Relaxed structures from a DFT study of CH4 adsorbed on Al-terminated γ-TiAl(110) precovered with 4.4 Al(CH3) per nm²

They can include metastable forms and reference structures, such as a clean host or a free molecule. Learned potentials proposed many of the starting structures, and made any amorphous part.

A slab (Al54C7H22Ti36), relaxed in rev-vdW-DF2 with the first 48 atoms held:
119
Lattice="12.1905 0 0 -4.0635 11.2331 0 0 0 27.5" pbc="T T F"
Al 0 1.404 6
Al 4.064 1.404 6
Al 8.127 1.404 6
Al 0 4.212 6
Al 4.064 4.212 6
Al 8.127 4.212 6
Al 0 7.021 6
Al 4.064 7.021 6
Al 8.127 7.021 6
Al 0 9.829 6
Al 4.064 9.829 6
Al 8.127 9.829 6
Ti 2.032 0 7.404
Ti 6.095 0 7.404
Ti 10.159 0 7.404
Ti 2.032 2.808 7.404
Ti 6.095 2.808 7.404
Ti 10.159 2.808 7.404
Ti -2.032 5.617 7.404
Ti 2.032 5.617 7.404
Ti 6.095 5.617 7.404
Ti -2.032 8.425 7.404
Ti 2.032 8.425 7.404
Ti 6.095 8.425 7.404
Al 0 1.404 8.808
Al 4.064 1.404 8.808
Al 8.127 1.404 8.808
Al 0 4.212 8.808
Al 4.064 4.212 8.808
Al 8.127 4.212 8.808
Al 0 7.021 8.808
Al 4.064 7.021 8.808
Al 8.127 7.021 8.808
Al 0 9.829 8.808
Al 4.064 9.829 8.808
Al 8.127 9.829 8.808
Ti 2.032 0 10.212
Ti 6.095 0 10.212
Ti 10.159 0 10.212
Ti 2.032 2.808 10.212
Ti 6.095 2.808 10.212
Ti 10.159 2.808 10.212
Ti -2.032 5.617 10.212
Ti 2.032 5.617 10.212
Ti 6.095 5.617 10.212
Ti -2.032 8.425 10.212
Ti 2.032 8.425 10.212
Ti 6.095 8.425 10.212
Al 0.001 1.401 11.62
Al 4.063 1.408 11.619
Al 8.126 1.401 11.619
Al -0.001 4.212 11.613
Al 4.063 4.216 11.616
Al 8.129 4.209 11.611
Al 0 7.018 11.615
Al 4.065 7.02 11.614
Al 8.125 7.025 11.611
Al 0.001 9.826 11.618
Al 4.062 9.831 11.62
Al 8.127 9.834 11.619
Ti 6.079 0.001 13.044
Ti 2.032 2.814 12.995
Ti 6.096 2.812 12.994
Ti 10.158 2.8 12.991
Ti 6.109 5.611 13.048
Ti 10.148 5.622 13.04
Ti -2.032 8.426 12.993
Ti 2.031 8.417 12.996
Ti 6.096 8.433 12.992
Ti 2.052 0 13.053
Ti 10.155 0 13.084
Ti 2.029 5.618 13.072
Al 0.027 1.398 14.31
Al 4.066 1.413 14.331
Al 8.098 1.395 14.312
Al -0.028 4.213 14.3
Al 4.07 4.235 14.307
Al 8.149 4.216 14.304
Al -0.017 6.998 14.309
Al 4.092 7.017 14.3
Al 8.114 7.022 14.303
Al 0.01 9.822 14.329
Al 4.031 9.832 14.316
Al 8.149 9.841 14.31
Al 10.156 2.716 15.596
Al 2.033 2.902 15.6
Al 6.098 2.895 15.602
Al 2.028 8.295 15.6
Al -2.033 8.38 15.601
Al 6.096 8.514 15.597
C 10.163 2.734 17.573
C 1.923 3.016 17.572
C 6.211 3.017 17.573
C 2.116 8.159 17.572
C -2.139 8.252 17.572
C 6.12 8.539 17.574
H 0.801 11.114 17.729
H 1.241 3.831 17.862
H 6.927 3.804 17.859
H 10.196 3.771 17.944
H -2.536 7.263 17.853
H 2.689 7.261 17.855
H 6.369 9.549 17.936
H 1.533 2.08 18.001
H 6.559 2.069 18.009
H 11.042 2.206 17.973
H 9.259 2.258 17.982
H 2.904 3.214 18.027
H 5.238 3.262 18.024
H 6.877 7.844 17.969
H 1.116 8.078 18.023
H 5.144 8.258 17.994
H -1.156 8.371 18.049
H -2.814 9.015 17.987
H 2.618 9.035 18.012
H -0.97 11.157 17.982
C 0.006 11.225 18.478
H 4.162 0.968 18.968
H 0.093 10.428 19.227

A slab (Al54C7H22Ti36), relaxed in rev-vdW-DF2 with the first 48 atoms held:
119
Lattice="12.1905 0 0 -4.0635 11.2331 0 0 0 27.5" pbc="T T F"
Al 0 1.404 6
Al 4.064 1.404 6
Al 8.127 1.404 6
Al 0 4.212 6
Al 4.064 4.212 6
Al 8.127 4.212 6
Al 0 7.021 6
Al 4.064 7.021 6
Al 8.127 7.021 6
Al 0 9.829 6
Al 4.064 9.829 6
Al 8.127 9.829 6
Ti 2.032 0 7.404
Ti 6.095 0 7.404
Ti 10.159 0 7.404
Ti 2.032 2.808 7.404
Ti 6.095 2.808 7.404
Ti 10.159 2.808 7.404
Ti -2.032 5.617 7.404
Ti 2.032 5.617 7.404
Ti 6.095 5.617 7.404
Ti -2.032 8.425 7.404
Ti 2.032 8.425 7.404
Ti 6.095 8.425 7.404
Al 0 1.404 8.808
Al 4.064 1.404 8.808
Al 8.127 1.404 8.808
Al 0 4.212 8.808
Al 4.064 4.212 8.808
Al 8.127 4.212 8.808
Al 0 7.021 8.808
Al 4.064 7.021 8.808
Al 8.127 7.021 8.808
Al 0 9.829 8.808
Al 4.064 9.829 8.808
Al 8.127 9.829 8.808
Ti 2.032 0 10.212
Ti 6.095 0 10.212
Ti 10.159 0 10.212
Ti 2.032 2.808 10.212
Ti 6.095 2.808 10.212
Ti 10.159 2.808 10.212
Ti -2.032 5.617 10.212
Ti 2.032 5.617 10.212
Ti 6.095 5.617 10.212
Ti -2.032 8.425 10.212
Ti 2.032 8.425 10.212
Ti 6.095 8.425 10.212
Al -0.001 1.407 11.612
Al 4.064 1.401 11.616
Al 8.128 1.405 11.614
Al 0.001 4.216 11.619
Al 4.064 4.21 11.618
Al 8.126 4.215 11.618
Al 0.001 7.019 11.619
Al 4.063 7.023 11.618
Al 8.127 7.016 11.618
Al -0.001 9.83 11.615
Al 4.063 9.832 11.616
Al 8.128 9.826 11.612
Ti 2.021 0.004 13.049
Ti 2.031 2.806 12.995
Ti 6.095 2.803 12.994
Ti 10.16 2.816 12.992
Ti 2.045 5.617 13.046
Ti -2.032 8.418 12.992
Ti 2.033 8.431 12.995
Ti 6.095 8.425 12.993
Ti 6.104 11.229 13.043
Ti 6.098 -0.001 13.069
Ti -2.029 5.616 13.079
Ti 6.079 5.617 13.053
Al -0.018 1.4 14.306
Al 4.058 1.383 14.308
Al 8.151 1.404 14.3
Al 0.025 4.222 14.315
Al 4.063 4.206 14.327
Al 8.104 4.218 14.309
Al 0.027 7.017 14.315
Al 4.056 7.025 14.327
Al 8.109 7.01 14.309
Al -0.023 9.833 14.302
Al 4.077 9.85 14.309
Al 8.138 9.828 14.304
Al 2.031 2.736 15.601
Al 6.095 2.722 15.6
Al 10.163 2.892 15.597
Al -2.032 8.349 15.597
Al 2.036 8.526 15.6
Al 6.096 8.466 15.601
C 1.95 2.627 17.575
C 6.19 2.6 17.571
C 10.122 2.914 17.574
C -2.066 8.323 17.574
C 1.96 8.634 17.574
C 6.194 8.581 17.573
H 3.771 5.612 17.66
H 6.527 1.591 17.86
H 1.294 1.796 17.877
H 9.736 3.881 17.935
H -2.432 7.348 17.934
H 1.3 9.461 17.88
H 6.518 9.593 17.866
H 9.461 2.123 17.961
H 2.942 2.453 18.015
H 5.216 2.784 18.044
H 11.123 2.767 18.004
H 6.91 3.325 17.98
H 1.543 3.555 18.005
H 1.562 7.703 18.006
H 6.924 7.864 17.978
H 5.223 8.383 18.047
H -1.066 8.488 18
H 2.954 8.815 18.009
H -2.74 9.101 17.966
C 4.155 5.606 18.69
H 5.251 5.598 18.668
H 3.792 4.712 19.211
H 3.805 6.502 19.215

A slab (Al54C7H22Ti36), relaxed in rev-vdW-DF2 with the first 48 atoms held:
119
Lattice="12.1905 0 0 -4.0635 11.2331 0 0 0 27.5" pbc="T T F"
Al 0 1.404 6
Al 4.064 1.404 6
Al 8.127 1.404 6
Al 0 4.212 6
Al 4.064 4.212 6
Al 8.127 4.212 6
Al 0 7.021 6
Al 4.064 7.021 6
Al 8.127 7.021 6
Al 0 9.829 6
Al 4.064 9.829 6
Al 8.127 9.829 6
Ti 2.032 0 7.404
Ti 6.095 0 7.404
Ti 10.159 0 7.404
Ti 2.032 2.808 7.404
Ti 6.095 2.808 7.404
Ti 10.159 2.808 7.404
Ti -2.032 5.617 7.404
Ti 2.032 5.617 7.404
Ti 6.095 5.617 7.404
Ti -2.032 8.425 7.404
Ti 2.032 8.425 7.404
Ti 6.095 8.425 7.404
Al 0 1.404 8.808
Al 4.064 1.404 8.808
Al 8.127 1.404 8.808
Al 0 4.212 8.808
Al 4.064 4.212 8.808
Al 8.127 4.212 8.808
Al 0 7.021 8.808
Al 4.064 7.021 8.808
Al 8.127 7.021 8.808
Al 0 9.829 8.808
Al 4.064 9.829 8.808
Al 8.127 9.829 8.808
Ti 2.032 0 10.212
Ti 6.095 0 10.212
Ti 10.159 0 10.212
Ti 2.032 2.808 10.212
Ti 6.095 2.808 10.212
Ti 10.159 2.808 10.212
Ti -2.032 5.617 10.212
Ti 2.032 5.617 10.212
Ti 6.095 5.617 10.212
Ti -2.032 8.425 10.212
Ti 2.032 8.425 10.212
Ti 6.095 8.425 10.212
Al 0.001 1.403 11.619
Al 4.063 1.407 11.618
Al 8.127 1.4 11.618
Al -0.001 4.213 11.615
Al 4.063 4.215 11.616
Al 8.129 4.209 11.611
Al 0.001 7.017 11.616
Al 4.065 7.021 11.614
Al 8.126 7.023 11.612
Al 0 9.826 11.618
Al 4.062 9.832 11.618
Al 8.128 9.832 11.619
Ti 2.047 0 13.046
Ti 2.033 2.815 12.995
Ti 6.096 2.808 12.993
Ti 10.158 2.801 12.992
Ti 6.105 5.612 13.042
Ti 10.147 5.622 13.049
Ti -2.032 8.422 12.995
Ti 2.031 8.419 12.994
Ti 6.096 8.433 12.992
Ti 6.078 0 13.051
Ti 10.161 -0.001 13.08
Ti 2.034 5.616 13.07
Al 0.028 1.4 14.314
Al 4.057 1.409 14.327
Al 8.107 1.393 14.308
Al -0.024 4.216 14.302
Al 4.078 4.233 14.309
Al 8.139 4.212 14.304
Al -0.006 6.999 14.307
Al 4.09 7.02 14.3
Al 8.107 7.017 14.307
Al 0 9.821 14.327
Al 4.038 9.835 14.308
Al 8.154 9.839 14.314
Al 10.158 2.727 15.597
Al 2.036 2.911 15.599
Al 6.097 2.85 15.601
Al -2.032 8.35 15.601
Al 2.032 8.333 15.599
Al 6.099 8.521 15.597
C 10.12 2.702 17.573
C 1.96 3.015 17.573
C 6.199 2.971 17.572
C -2.113 8.242 17.575
C 2.13 8.206 17.57
C 6.056 8.549 17.573
H -0.225 11.218 17.608
H 9.647 1.774 17.933
H 1.261 3.807 17.883
H 6.532 3.981 17.86
H 2.449 7.19 17.855
H 9.382 7.445 17.88
H 5.584 9.478 17.93
H 1.611 2.064 18.005
H 6.925 2.25 17.978
H 5.228 2.781 18.049
H 11.131 2.756 18.001
H 2.945 3.245 18.006
H 9.536 3.549 17.964
H 5.469 7.703 17.964
H -1.129 8.018 18.01
H 1.161 8.406 18.046
H 7.066 8.495 18.005
H 2.865 8.916 17.979
H -2.471 9.19 18.007
C 0.121 11.219 18.651
H 1.217 11.214 18.669
H 3.813 0.884 19.159
H -0.258 10.327 19.163

A slab (Al54C7H22Ti36), relaxed in rev-vdW-DF2 with the first 48 atoms held:
119
Lattice="12.1905 0 0 -4.0635 11.2331 0 0 0 27.5" pbc="T T F"
Al 0 1.404 6
Al 4.064 1.404 6
Al 8.127 1.404 6
Al 0 4.212 6
Al 4.064 4.212 6
Al 8.127 4.212 6
Al 0 7.021 6
Al 4.064 7.021 6
Al 8.127 7.021 6
Al 0 9.829 6
Al 4.064 9.829 6
Al 8.127 9.829 6
Ti 2.032 0 7.404
Ti 6.095 0 7.404
Ti 10.159 0 7.404
Ti 2.032 2.808 7.404
Ti 6.095 2.808 7.404
Ti 10.159 2.808 7.404
Ti -2.032 5.617 7.404
Ti 2.032 5.617 7.404
Ti 6.095 5.617 7.404
Ti -2.032 8.425 7.404
Ti 2.032 8.425 7.404
Ti 6.095 8.425 7.404
Al 0 1.404 8.808
Al 4.064 1.404 8.808
Al 8.127 1.404 8.808
Al 0 4.212 8.808
Al 4.064 4.212 8.808
Al 8.127 4.212 8.808
Al 0 7.021 8.808
Al 4.064 7.021 8.808
Al 8.127 7.021 8.808
Al 0 9.829 8.808
Al 4.064 9.829 8.808
Al 8.127 9.829 8.808
Ti 2.032 0 10.212
Ti 6.095 0 10.212
Ti 10.159 0 10.212
Ti 2.032 2.808 10.212
Ti 6.095 2.808 10.212
Ti 10.159 2.808 10.212
Ti -2.032 5.617 10.212
Ti 2.032 5.617 10.212
Ti 6.095 5.617 10.212
Ti -2.032 8.425 10.212
Ti 2.032 8.425 10.212
Ti 6.095 8.425 10.212
Al -0.001 1.399 11.62
Al 4.065 1.402 11.618
Al 8.127 1.408 11.618
Al 0.002 4.209 11.611
Al 4.062 4.212 11.613
Al 8.127 4.216 11.616
Al -0.002 7.024 11.612
Al 4.064 7.017 11.616
Al 8.129 7.02 11.613
Al 0.001 9.834 11.62
Al 4.064 9.825 11.618
Al 8.126 9.831 11.618
Ti 6.116 0.001 13.048
Ti 10.139 -0.001 13.046
Ti 2.031 2.799 12.992
Ti 6.096 2.816 12.994
Ti 10.159 2.81 12.995
Ti -2.019 5.61 13.045
Ti 2.019 5.622 13.044
Ti -2.031 8.434 12.991
Ti 2.031 8.424 12.995
Ti 6.094 8.416 12.994
Ti 2.031 0 13.086
Ti 6.095 5.617 13.071
Al -0.03 1.391 14.315
Al 4.095 1.4 14.308
Al 8.125 1.414 14.329
Al 0.021 4.213 14.306
Al 4.033 4.212 14.298
Al 8.137 4.238 14.308
Al -0.019 7.02 14.306
Al 4.052 6.995 14.308
Al 8.157 7.02 14.297
Al 0.028 9.842 14.315
Al 4.068 9.82 14.33
Al 8.094 9.832 14.309
Al 2.028 2.699 15.596
Al 6.096 2.922 15.599
Al 10.16 2.89 15.602
Al 6.094 8.304 15.599
Al 2.031 8.354 15.602
Al -2.028 8.529 15.596
C 2.074 2.672 17.573
C 10.254 3.026 17.573
C 5.984 3.051 17.569
C 1.936 8.225 17.574
C 6.211 8.172 17.569
C -2.076 8.551 17.573
H 4.957 11.141 17.741
H 7.243 0.105 17.774
H 5.531 4.017 17.847
H 6.708 7.228 17.844
H 2.509 1.724 17.929
H -1.304 3.883 17.855
H 1.299 7.372 17.859
H -2.559 9.474 17.931
H 10.694 2.119 18.015
H 5.353 2.252 17.987
H 1.068 2.768 18.006
H 6.973 2.989 18.046
H 9.261 3.176 18.021
H 2.696 3.493 17.961
H -2.655 7.698 17.958
H 2.928 8.072 18.023
H 5.22 8.186 18.045
H -1.066 8.505 18.006
H 6.803 8.999 17.99
H 1.5 9.136 18.012
C 8.143 -0.001 18.394
H 8.253 0.882 19.034
H 3.992 10.335 19.017

A slab (Al54C7H22Ti36), relaxed in rev-vdW-DF2 with the first 48 atoms held:
119
Lattice="12.1905 0 0 -4.0635 11.2331 0 0 0 27.5" pbc="T T F"
Al 0 1.404 6
Al 4.064 1.404 6
Al 8.127 1.404 6
Al 0 4.212 6
Al 4.064 4.212 6
Al 8.127 4.212 6
Al 0 7.021 6
Al 4.064 7.021 6
Al 8.127 7.021 6
Al 0 9.829 6
Al 4.064 9.829 6
Al 8.127 9.829 6
Ti 2.032 0 7.404
Ti 6.095 0 7.404
Ti 10.159 0 7.404
Ti 2.032 2.808 7.404
Ti 6.095 2.808 7.404
Ti 10.159 2.808 7.404
Ti -2.032 5.617 7.404
Ti 2.032 5.617 7.404
Ti 6.095 5.617 7.404
Ti -2.032 8.425 7.404
Ti 2.032 8.425 7.404
Ti 6.095 8.425 7.404
Al 0 1.404 8.808
Al 4.064 1.404 8.808
Al 8.127 1.404 8.808
Al 0 4.212 8.808
Al 4.064 4.212 8.808
Al 8.127 4.212 8.808
Al 0 7.021 8.808
Al 4.064 7.021 8.808
Al 8.127 7.021 8.808
Al 0 9.829 8.808
Al 4.064 9.829 8.808
Al 8.127 9.829 8.808
Ti 2.032 0 10.212
Ti 6.095 0 10.212
Ti 10.159 0 10.212
Ti 2.032 2.808 10.212
Ti 6.095 2.808 10.212
Ti 10.159 2.808 10.212
Ti -2.032 5.617 10.212
Ti 2.032 5.617 10.212
Ti 6.095 5.617 10.212
Ti -2.032 8.425 10.212
Ti 2.032 8.425 10.212
Ti 6.095 8.425 10.212
Al 0 1.399 11.62
Al 4.065 1.402 11.619
Al 8.127 1.408 11.618
Al 0.002 4.209 11.612
Al 4.062 4.213 11.613
Al 8.127 4.216 11.615
Al -0.002 7.024 11.611
Al 4.064 7.017 11.615
Al 8.128 7.021 11.613
Al 0.001 9.833 11.62
Al 4.064 9.825 11.618
Al 8.126 9.831 11.619
Ti 6.114 0 13.045
Ti 2.031 2.799 12.992
Ti 6.096 2.816 12.994
Ti 10.159 2.809 12.995
Ti -2.02 5.611 13.043
Ti 2.019 5.622 13.045
Ti -2.031 8.433 12.991
Ti 2.031 8.422 12.994
Ti 6.094 8.417 12.994
Ti 6.075 11.232 13.05
Ti 2.033 0 13.086
Ti 6.096 5.616 13.071
Al -0.027 1.391 14.315
Al 4.097 1.4 14.31
Al 8.12 1.413 14.328
Al 0.018 4.213 14.306
Al 4.033 4.214 14.297
Al 8.14 4.237 14.307
Al -0.02 7.018 14.303
Al 4.055 6.996 14.307
Al 8.155 7.019 14.298
Al 0.029 9.839 14.313
Al 4.063 9.819 14.331
Al 8.098 9.833 14.31
Al 2.028 2.705 15.596
Al 6.096 2.936 15.599
Al 10.159 2.876 15.601
Al 2.03 8.34 15.602
Al 6.094 8.321 15.599
Al -2.029 8.516 15.596
H 8.855 0.043 17.626
C 2.072 2.684 17.573
C 10.25 2.998 17.574
C 5.988 3.083 17.569
C 1.919 8.202 17.573
C 6.206 8.215 17.571
C -2.045 8.495 17.573
H 5.609 4.082 17.837
H 7.086 0.138 17.88
H 2.509 1.738 17.933
H -1.313 3.855 17.864
H 1.239 7.381 17.85
H 6.941 7.45 17.866
H -2.147 7.461 17.941
H 10.693 2.09 18.01
H 5.296 2.337 17.989
H 1.065 2.779 18.004
H 6.967 2.949 18.049
H 9.256 3.14 18.022
H 2.691 3.509 17.959
H 2.9 8 18.025
H 5.238 7.95 18.022
H -1.115 8.911 17.988
H -2.89 9.078 17.969
H 1.526 9.13 18.015
H 6.528 9.176 18.001
C 8.055 0.007 18.378
H 4.013 10.27 18.887
H 8.203 0.81 19.11
